Calculated properties

| Compound | Space group | System | Method | Remark | Result |
|---|---|---|---|---|---|
| Mn3Fe3Co | R3m, rhombohedral | - | GGA-PBEsol | not the ground state; doubtful | net magnetic moment μ 0.28 μ_B/atom |
| Pt2In3 | P-3m1, trigonal | Cu incorporated on the In sublattice (6-fold site), 1 in every 18 substituted | r²SCAN | - | D(E) averaged from about 0.4 eV below to about 0.4 eV above EF 0.240 states/eV per atom |
| CaCdCu4O6 | Pmm2 | - | SevenNet-0 (machine-learned potential) | - | Hill-averaged shear modulus GH 25.93 GPa; Young's modulus E in the Hill approximation 69.58 GPa; highest phonon frequency at q = 0 for the cell used in the calculation 569.8 cm^-1; ΔE_mix vs. Pmmn CaCu2O3 and Pmmn CdCu2O3 1.454 meV/atom; Poisson's ratio from the Hill-averaged bulk and shear moduli 0.342; longitudinal sound velocity vl (polycrystalline) 4.427 km s⁻¹ |
| Y3PSb2 | I4/mmm, tetragonal | (110) slab, 11.9 Å thick film | GGA-PBEsol | - | E_surf 0.62 J/m^2 |
| Hf2TiNi2 | Immm, orthorhombic | (001) slab, 4.2 Å thick film | DFT-LDA | - | D(E) averaged from about 0.2 eV below to about 0.2 eV above EF 1.484 states/eV per atom |
| rhombohedral bismuth(III) selenide | - | Te incorporated on the Se sublattice (6-fold site), 1 in every 21 substituted | r²SCAN+D3(BJ) | - | cell length a 4.156 Å; unit-cell edge length c 29.36 Å; doped-site bond distance d_avg, averaged over the 6 nearest neighbours 3.169 Å; atomic volume change ΔΩ/Ω0 0.884 % |
| Mo2VSnS8 | P3m1, trigonal | In incorporated on the Mo sublattice (site 1 of 2), 1 in every 6 substituted | r²SCAN+rVV10 | - | D(E) averaged from about 0.4 eV below to about 0.4 eV above EF 0.246 states/eV per atom; spin polarization ratio near the Fermi energy 6.61 %; largest local spin magnetic moment μ_spin 1.104 Bohr magnetons |
| LaYRuCu | - | (110) film, about 7 Å thick | vdW-DF | - | work function φ 2.64 eV |
| Fe3SnGe | - | (10-11) film, ≈8-Å-thick layer with the outermost Fe substituted by Co, indices in the ordered crystal's lattice basis | GGA-PBEsol | - | D(E) averaged from about 0.2 eV below to about 0.2 eV above EF 0.724 states/eV per atom; spin polarization ratio near the Fermi energy -4.07 %; largest local spin magnetic moment μ_spin 2.061 Bohr magnetons |
| TaPd3 | P21/m, monoclinic | (100) slab, 9.5 Å thick film | PET-MAD-S 1.6 (machine-learned potential) | - | E_surf 1.93 J/m^2 |
| Mg3Co4Si4 | I-43m, cubic | Cd incorporated on the Mg sublattice, 1 in every 12 substituted | r²SCAN | - | D(E) averaged from about 0.4 eV below to about 0.4 eV above EF 0.402 states/eV per atom |
| NbNi2 | Cmcm, orthorhombic | (001) slab, 11.0 Å thick film | HSE | - | D(E) averaged from about 0.2 eV below to about 0.2 eV above EF 0.435 states/eV per atom |
| francium astatide | Pm-3m, cubic | neutral Fr self-interstitial, simulation box of 32 atoms | r²SCAN | doubtful | total magnetization of the cell 0.248 Bohr magnetons; largest local spin magnetic moment μ_spin 0.008 Bohr magnetons |
| CaPd4Al6 | P-6m2, hexagonal | Pt incorporated on the Pd sublattice (9-fold site), 1 in every 12 substituted | mBEEF | - | D(E) averaged from about 0.4 eV below to about 0.4 eV above EF 0.337 states/eV per atom |
| NiAuAgIn2 | P3m1, trigonal | neutral Ag-on-In antisite defect (next to 3 Ag, 3 Au, 3 In and 2 Ni), 30-atom supercell, referenced to the pure elements | N12 | doubtful: it includes the strain energy of another functional's geometry | ΔEf 0.51 eV |
| Ba2GeO2Te2 | P21/m, monoclinic | (010) slab, 12.8 Å thick film | GGA-PBEsol | - | E_vac − E_CBM 3.69 eV |
| Ta6RhPt5 | Immm, orthorhombic | - | r²SCAN+SOC | - | D(E) averaged from about 0.4 eV below to about 0.4 eV above EF 0.540 states/eV per atom |
| MoRh2Cu | I4/mmm | - | HSE | - | volume 13.5 Å³ per atom |
| NbV5 | P-3m1, trigonal | - | PET-OMat-S (machine-learned potential) | - | formation energy per atom 0.04 eV per atom |
| rock-salt indium phosphide | Fm-3m, cubic | Ge incorporated on the P sublattice, 1 in every 16 substituted | r²SCAN+SOC | doubtful: it includes the strain energy of another functional's geometry | energy of substitution 0.86 eV |
| Zr3RuLi2 | P4/mmm, tetragonal | - | r²SCAN | - | cell length a 3.297 Å; unit-cell edge length c 10.09 Å; D_calc 5.886 g/cc; mean nearest-neighbor separation 2.858 Å; mean separation ⟨d⟩ between lithium and its 8 closest neighbors 2.899 Å |
| Sc2NiGa | P4/mmm | - | HISS | - | D(E) averaged from about 0.2 eV below to about 0.2 eV above EF 0.448 states/eV per atom; Fermi-surface average of vF 5.370 10⁵ m/s |
| Ti2Ni3Cu3 | R32, rhombohedral | (10-10) slab, 3.9 Å thick film | GGA-PBEsol | - | E_surf 2.20 J/m^2 |
| PbSnS2 | P21/c, monoclinic | sheet, 3-layer | r²SCAN+rVV10 | - | mean nearest-neighbor separation 2.628 Å; separation of the outermost nuclei along the surface normal 14.42 Å; mean interlayer d-spacing 5.736 Å |